First-principles data

(0001)-oriented wurtzite-phase ZnO, surface-hydroxylated to 5.6 bridging OH groups/nm², surface Zn atom (bonded to 3 O, and to N of the adsorbate; 1.3 Å below the adsorbate-free surface's top heavy atom) beside reacted trisilylamine (split into H8NSi3 (on O and Zn) and H (on Zn)), adsorbate coverage of 0.92 per nm² by PBEsol ΔSCF on r2SCAN+rVV10 geometries (remark: its lab check passed, but had no case like this; the slab has an unscreened polarization field; the slab's own field lowers the top's lines by roughly 0.2 eV against the substrate's; its calibration, in a metal, may not carry over; other products may be lower) -> E_B(Zn 2p3/2) (adsorbate-free surface E_vac = 0, calibrated to one experimental line) 1024.45 eV